Compound	Symmetry	Method	Average bond length from Ta to its 14 closest atoms [Å]
W₅Nb₂Ta₂	Immm	r2SCAN meta-GGA	2.988